r²SCAN-D4/SMD//B3LYP-D4 gives the aqueous cleavage of the Ge-F bond of [GeF5-F]²⁻ by water (3 further explicit waters, in pure water, dissociative path) (remark: this method missed its lab check; continuum solvation is poor at so high a charge) a Gibbs energy of activation at 25 °C taken as the largest increase from the reactants or any preceding minimum of 85.3 kJ mol⁻¹ and a log10 of the pseudo-first-order Eyring rate constant per bond in s⁻¹ at 25 °C in pure water of -2.1.
ωB97M-V/SMD//B3LYP-D4 predicts that H2SO4-mediated Si–O bond hydrolysis in Si(OH)3–OSi(OH)3 (SiO2 cluster model) in water (3 further explicit waters, etchant at 1 mol/L, its parts already together, an alternative to the lowest path found, associative path) (remark: this method missed its lab check) has a Gibbs energy of activation at 25 °C taken as the largest increase from the reactants or any preceding minimum of 74.6 kJ mol⁻¹.
PBE0-D3(BJ)/SMD//B3LYP-D4 gives the aqueous cleavage of the Si-Si bond of Si(OSiH3)2(SiH3)-SiH3 (a cluster model of silicon under its native oxide) by water (3 further explicit waters, in pure water, an alternative to the lowest path found, associative path) (remark: this method missed its lab check) a Gibbs energy of activation at 25 °C taken as the largest increase from the reactants or any preceding minimum of 92.5 kJ mol⁻¹.
r²SCAN-D4/SMD//B3LYP-D4 gives the aqueous cleavage of the Ge-Sn bond of GeH3-SnH3 (a cluster model of GeSn) by water (3 further explicit waters, in pure water, direct path with no adduct) (remark: this method missed its lab check) a Gibbs energy of activation at 25 °C taken as the largest increase from the reactants or any preceding minimum of 129.4 kJ mol⁻¹ and a log10 of the pseudo-first-order Eyring rate constant per bond in s⁻¹ at 25 °C in pure water of -9.9.
r²SCAN-D4/SMD//B3LYP-D4 gives the aqueous cleavage of the Si-H bond of Si(SiH3)3-H (a cluster model of silicon) by water (helped by F⁻) (3 further explicit waters, etchant at 1 mol/L, an alternative to the lowest path found, associative path) (remark: this method missed its lab check) a Gibbs energy of activation at 25 °C taken as the largest increase from the reactants or any preceding minimum of 141.7 kJ mol⁻¹.
PBE0-D3(BJ)/SMD//B3LYP-D4 gives the aqueous cleavage of the Si-O bond of Si(OH)F2-OSiH3 (a cluster model of SiO2) by water (helped by H3PO4) (3 further explicit waters, etchant at 1 mol/L, associative path) (remark: this method missed its lab check) a Gibbs energy of activation at 25 °C taken as the largest increase from the reactants or any preceding minimum of 56.3 kJ mol⁻¹ and a lg(k/s⁻¹) per bond from Eyring theory at 25 °C and c(etchant) = 1 mol/L of 2.9.
DLPNO-CCSD(T)/CBS//B3LYP-D4 plus ωB97M-V/SMD solvation gives the cleavage of the Si–O bond by aqueous NH2O⁻ in the Si(OH)F2-OSiH3 cluster model of SiO2 (3 further explicit waters, etchant at 1 mol/L, associative path) (remark: this method missed its lab check) a Gibbs energy of activation at 25 °C taken as the largest increase from the reactants or any preceding minimum of 77.2 kJ mol⁻¹ and a lg(k/s⁻¹) per bond from Eyring theory at 25 °C and c(etchant) = 1 mol/L of -0.7.
r²SCAN-D4/SMD//B3LYP-D4 gives the aqueous cleavage of the Si-H bond of SiH(SiH3)2-H (a cluster model of silicon) by OH⁻ with N(CH3)4⁺ (3 further explicit waters, etchant at 1 mol/L, its parts already together, associative path) (remark: this method missed its lab check; rough, as its top isn't a saddle) a Gibbs energy of activation at 25 °C taken as the largest increase from the reactants or any preceding minimum of 66.9 kJ mol⁻¹ and a log10(k_Eyring/s⁻¹) per bond at 25 °C with 1 mol/L pre-associated etchant of 1.1.
ωB97M-V/SMD//B3LYP-D4 predicts that the aqueous oxidation of the Si-Si bond of SiH(GeH3)(SiH3)-SiH3 (a cluster model of SiGe) by HO2⁻ (3 further explicit waters, etchant at 1 mol/L, an alternative to the lowest path found, multistep oxidation) (remark: this method missed its lab check) has a Gibbs energy of activation at 25 °C taken as the largest increase from the reactants or any preceding minimum of 60.9 kJ mol⁻¹.
PBE0-D3(BJ)/SMD//B3LYP-D4 gives the HF2⁻-induced splitting of the Si–N bond of the water-solvated silicon nitride cluster Si(NH2)(OH)2-N(SiH3)2 (3 further explicit waters, etchant at 1 mol/L, associative path) (remark: this method missed its lab check; probably overstates the barrier, as another protonated group would leave first; ωB97M-V's Si-N barriers are far below those from measured etch rates) a Gibbs energy of activation at 25 °C taken as the largest increase from the reactants or any preceding minimum of 55.4 kJ mol⁻¹ and a lg(k/s⁻¹) per bond from Eyring theory at 25 °C and c(etchant) = 1 mol/L of 3.1.
ωB97M-V/SMD//B3LYP-D4 predicts that Si–N bond cleavage in the silicon nitride cluster model Si(NH2)3-NHSiH3 by HF with H3PO4 in aqueous solution (3 further explicit waters, etchant at 1 mol/L, its parts already together, an alternative to the lowest path found, associative path) (remark: this method missed its lab check; the vibrations don't confirm a saddle; ωB97M-V's Si-N barriers are far below those from measured etch rates) has a Gibbs energy of activation at 25 °C taken as the largest increase from the reactants or any preceding minimum of 103.0 kJ mol⁻¹.
ωB97M-V/SMD//B3LYP-D4 gives the breaking of the Ge-Si bond in a cluster model of SiGe, GeH3-SiH3, on reaction with F⁻ in the aqueous phase (3 further explicit waters, etchant at 1 mol/L, an alternative to the lowest path found, direct path with no adduct) (remark: this method missed its lab check; ωB97M-V's barriers for Ge and SiGe are far above those from measured etch rates) a Gibbs energy of activation at 25 °C taken as the largest increase from the reactants or any preceding minimum of 177.1 kJ mol⁻¹.
PBE0-D3(BJ)/SMD//B3LYP-D4 gives the aqueous Ge–O cleavage reaction between NH2OH (reacting at its O site) and Ge(OH)3-OGe(OH)3 (a molecular model of GeO2) (3 further explicit waters, etchant at 1 mol/L, an alternative to the lowest path found, associative path) (remark: this method missed its lab check) a Gibbs energy of activation at 25 °C taken as the largest increase from the reactants or any preceding minimum of 52.5 kJ mol⁻¹.
ωB97M-V/SMD//B3LYP-D4 gives the aqueous oxidation of the In-As bond of In(OH)2(H2O)-AsH2 (a cluster model of InAs) by H2O2 (3 further explicit waters, etchant at 1 mol/L, an alternative to the lowest path found, multistep oxidation) (remark: this method missed its lab check; probably too high, as this functional overestimates saddles with a long O-O bond; the metal has fewer neighbors than in many solids, so may react far more easily than its film; the metal may hold too few waters; ωB97M-V's barriers on metals are below measured ones) a Gibbs energy of activation at 25 °C taken as the largest increase from the reactants or any preceding minimum of 128.9 kJ mol⁻¹.
ωB97M-V/C-PCM//B3LYP-D4 gives the breaking of the Si-Sn bond in a cluster model of SiGeSn, SiH2(OH)-SnH3, on reaction with F⁻ in the aqueous phase (3 further explicit waters, etchant at 1 mol/L, direct path with no adduct) (remark: this method missed its lab check; a lower path may exist) a Gibbs energy of activation at 25 °C taken as the largest increase from the reactants or any preceding minimum of 37.6 kJ mol⁻¹ and a lg(k/s⁻¹) per bond from Eyring theory at 25 °C and c(etchant) = 1 mol/L of 6.2.
DLPNO-CCSD(T)/CBS//B3LYP-D4 plus ωB97M-V/SMD solvation predicts that the breaking of the Si–H bond in Si(OH)3-H by aqueous HF2⁻ (3 further explicit waters, etchant at 1 mol/L, associative path) (remark: this method missed its lab check) has a Gibbs energy of activation at 25 °C taken as the largest increase from the reactants or any preceding minimum of 61.1 kJ mol⁻¹ and a lg(k/s⁻¹) per bond from Eyring theory at 25 °C and c(etchant) = 1 mol/L of 2.1.
ωB97M-V/C-PCM//B3LYP-D4 predicts that the hydrolysis of the Si-Si bond in Si(SiH3)(OH)2-SiH3 (a cluster model of silicon) in aqueous solution (3 further explicit waters, in pure water, direct path with no adduct) (remark: this method missed its lab check) has a Gibbs energy of activation at 25 °C taken as the largest increase from the reactants or any preceding minimum of 93.7 kJ mol⁻¹ and a log10 of the pseudo-first-order Eyring rate constant per bond in s⁻¹ at 25 °C in pure water of -3.6.
ωB97M-V/C-PCM//B3LYP-D4 gives the aqueous cleavage of the Al-N bond of [Al(OH)3-NH2]⁻ (a cluster model of AlN in an alkali) by F⁻ (3 further explicit waters, etchant at 1 mol/L, a path on which the metal first binds the new group) (remark: this method missed its lab check; continuum solvation is poor at so high a charge; the metal has fewer neighbors than in many solids, so may react far more easily than its film; the metal may hold too few waters; ωB97M-V's barriers on metals are below measured ones) a Gibbs energy of activation at 25 °C taken as the largest increase from the reactants or any preceding minimum of 53.2 kJ mol⁻¹ and a lg(k/s⁻¹) per bond from Eyring theory at 25 °C and c(etchant) = 1 mol/L of 3.5.
ωB97M-V/C-PCM//B3LYP-D4 predicts that Sn–O bond cleavage in Sn(OH)3-OSn(OH)2CH3 (tin-oxo photoresist cluster model) by HF in aqueous solution (3 further explicit waters, etchant at 1 mol/L, a path on which the metal first binds the new group) (remark: this method missed its lab check; rough, as its top isn't a saddle; the metal has fewer neighbors than in many solids, so may react far more easily than its film; the metal may hold too few waters; ωB97M-V's barriers on metals are below measured ones; forms with a further bridge, which can be much lower, were left out) has a Gibbs energy of activation at 25 °C taken as the largest increase from the reactants or any preceding minimum of 42.2 kJ mol⁻¹ and a lg(k/s⁻¹) per bond from Eyring theory at 25 °C and c(etchant) = 1 mol/L of 5.4.
r²SCAN-D4/SMD//B3LYP-D4 predicts that Ge-H bond cleavage in GeH(SiH3)F-H (a cluster model of SiGe) by F⁻ in aqueous solution (3 further explicit waters, etchant at 1 mol/L, associative path) (remark: this method missed its lab check; ωB97M-V's barriers for Ge and SiGe are far above those from measured etch rates) has a Gibbs energy of activation at 25 °C taken as the largest increase from the reactants or any preceding minimum of 119.2 kJ mol⁻¹ and a lg(k/s⁻¹) per bond from Eyring theory at 25 °C and c(etchant) = 1 mol/L of -8.1.
ωB97M-V/C-PCM//B3LYP-D4 predicts that aqueous Si–N hydrolysis of the Si(NHSiH3)2(OH)-NHSiH3 cluster model of SiN_x with water as the attacking species (3 further explicit waters, in pure water, direct path with no adduct) (remark: this method missed its lab check; ωB97M-V's Si-N barriers are far below those from measured etch rates) has a Gibbs energy of activation at 25 °C taken as the largest increase from the reactants or any preceding minimum of 106.6 kJ mol⁻¹ and a log10 of the pseudo-first-order Eyring rate constant per bond in s⁻¹ at 25 °C in pure water of -5.9.
LC-ωPBE-D3(BJ)/SMD//B3LYP-D4 gives the aqueous cleavage of the Hf-O bond of Hf(OH)3-OY(OH)2(H2O) (a cluster model of doped or mixed HfO2) by F⁻ (3 further explicit waters, etchant at 1 mol/L, a path on which the metal first binds the new group) (remark: this method missed its lab check; the metal has fewer neighbors than in many solids, so may react far more easily than its film; the metal may hold too few waters; ωB97M-V's barriers on metals are below measured ones; forms with a further bridge, which can be much lower, were left out) a Gibbs energy of activation at 25 °C taken as the largest increase from the reactants or any preceding minimum of 58.4 kJ mol⁻¹ and a lg(k/s⁻¹) per bond from Eyring theory at 25 °C and c(etchant) = 1 mol/L of 2.6.
LC-ωPBE-D3(BJ)/SMD//B3LYP-D4 gives the aqueous cleavage of the Ga-O bond of Ga(OH)2(H2O)-OIn(OH)2(H2O) (a cluster model of an oxide of In, Ga, Zn or Sn, such as IGZO or ITO) by H2O2 (keeping its O-O bond) (3 further explicit waters, etchant at 1 mol/L, a path on which the metal first binds the new group) (remark: this method missed its lab check; the metal has fewer neighbors than in many solids, so may react far more easily than its film; the metal may hold too few waters; ωB97M-V's barriers on metals are below measured ones; forms with a further bridge, which can be much lower, were left out) a Gibbs energy of activation at 25 °C taken as the largest increase from the reactants or any preceding minimum of 43.9 kJ mol⁻¹ and a lg(k/s⁻¹) per bond from Eyring theory at 25 °C and c(etchant) = 1 mol/L of 5.1.
PBE0-D3(BJ)/SMD//B3LYP-D4 predicts that the wet-etch reaction in which aqueous HF2⁻ breaks the Si-Si bond of silicon modeled as a Si(OH)3-SiH3 cluster (2 further explicit waters, etchant at 1 mol/L, associative path) (remark: this method missed its lab check) has a Gibbs energy of activation at 25 °C taken as the largest increase from the reactants or any preceding minimum of 54.3 kJ mol⁻¹ and a lg(k/s⁻¹) per bond from Eyring theory at 25 °C and c(etchant) = 1 mol/L of 3.3.
ωB97M-V/SMD//B3LYP-D4 predicts that Si–O bond rupture in the Si(NH2)3-OSiH3 cluster model of silicon oxynitride on reaction with H2O in aqueous medium (3 further explicit waters, in pure water, associative path) (remark: this method missed its lab check; probably overstates the barrier, as another protonated group would leave first) has a free energy of activation ΔG_act (25 °C, max. rise from reactants or any prior minimum, even off-path) of 74.7 kJ mol⁻¹ and a log10 of the pseudo-first-order Eyring rate constant per bond in s⁻¹ at 25 °C in pure water of -0.3.
ωB97M-V/C-PCM//B3LYP-D4 predicts that the aqueous cleavage of the Si-N bond of Si(NH2)2F-NHSiH3 (a cluster model of silicon nitride) by F⁻ with NH4⁺ (3 further explicit waters, etchant at 1 mol/L, its parts already together, associative path) (remark: this method missed its lab check; probably overstates the barrier, as another protonated group would leave first; ωB97M-V's Si-N barriers are far below those from measured etch rates) has a free energy of activation ΔG_act (25 °C, max. rise from reactants or any prior minimum, even off-path) of 43.8 kJ mol⁻¹ and a log10(k_Eyring/s⁻¹) per bond at 25 °C with 1 mol/L pre-associated etchant of 5.1.
PBE0-D3(BJ)/SMD//B3LYP-D4 gives the cleavage of the Y–O bond by aqueous HF2⁻ in the YCl2(H2O)-OY(OH)2(H2O) cluster model of Y2O3 (3 further explicit waters, etchant at 1 mol/L, a path on which the metal first binds the new group) (remark: this method missed its lab check; the metal has fewer neighbors than in many solids, so may react far more easily than its film; the metal may hold too few waters; ωB97M-V's barriers on metals are below measured ones; forms with a further bridge, which can be much lower, were left out) a Gibbs energy of activation at 25 °C taken as the largest increase from the reactants or any preceding minimum of 42.1 kJ mol⁻¹ and a lg(k/s⁻¹) per bond from Eyring theory at 25 °C and c(etchant) = 1 mol/L of 5.4.
LC-ωPBE-D3(BJ)/SMD//B3LYP-D4 gives the aqueous cleavage of the Si-N bond of Si(OH)-NH at a corner of the cage Si4(NH)6, whose other corners bear H (a cluster model of silicon nitride) by water (helped by H3PO4) (3 further explicit waters, etchant at 1 mol/L, associative path) (remark: this method missed its lab check; ωB97M-V's Si-N barriers are far below those from measured etch rates) a Gibbs energy of activation at 25 °C taken as the largest increase from the reactants or any preceding minimum of 52.3 kJ mol⁻¹ and a lg(k/s⁻¹) per bond from Eyring theory at 25 °C and c(etchant) = 1 mol/L of 3.6.
DLPNO-CCSD(T)/CBS//B3LYP-D4 plus ωB97M-V/SMD solvation gives the cleavage of the Si–N bond by aqueous OH⁻ in the Si(OH)3-NHBH2 cluster model of SiBN (3 further explicit waters, etchant at 1 mol/L, associative path) (remark: this method missed its lab check; ωB97M-V's Si-N barriers are far below those from measured etch rates) a Gibbs energy of activation at 25 °C taken as the largest increase from the reactants or any preceding minimum of 68.7 kJ mol⁻¹ and a lg(k/s⁻¹) per bond from Eyring theory at 25 °C and c(etchant) = 1 mol/L of 0.8.
ωB97M-V/C-PCM//B3LYP-D4 predicts that the hydrolytic scission of the Si–N linkage of Si(OSiH3)2(OH)-NHSiH3, a molecular model of silicon oxynitride, facilitated by H3PO4 in aqueous medium (3 further explicit waters, etchant at 1 mol/L, associative path) (remark: this method missed its lab check; ωB97M-V's Si-N barriers are far below those from measured etch rates) has a Gibbs energy of activation at 25 °C taken as the largest increase from the reactants or any preceding minimum of 63.2 kJ mol⁻¹ and a lg(k/s⁻¹) per bond from Eyring theory at 25 °C and c(etchant) = 1 mol/L of 1.7.
ωB97M-V/SMD//B3LYP-D4 gives Ge–O bond cleavage in Ge(OH)3-OSi(OH)3 (a cluster model of SiGe oxide) by HF and H3O⁺ in aqueous solution (3 further explicit waters, etchant at 1 mol/L, its parts already together, associative path) (remark: this method missed its lab check) a Gibbs energy of activation at 25 °C taken as the largest increase from the reactants or any preceding minimum of 30.8 kJ mol⁻¹ and a log10(k_Eyring/s⁻¹) per bond at 25 °C with 1 mol/L pre-associated etchant of 7.4.
ωB97M-V/C-PCM//B3LYP-D4 predicts that hydrolysis of the Ga–As bond in the GaAs cluster model Ga(OH)2(H2O)-AsH2 by H2O in aqueous solution (4 further explicit waters, in pure water, hydrolysis) (remark: this method missed its lab check; the metal has fewer neighbors than in many solids, so may react far more easily than its film; the metal may hold too few waters; ωB97M-V's barriers on metals are below measured ones) has a Gibbs energy of activation at 25 °C taken as the largest increase from the reactants or any preceding minimum of 95.8 kJ mol⁻¹ and a log10 of the pseudo-first-order Eyring rate constant per bond in s⁻¹ at 25 °C in pure water of -4.0.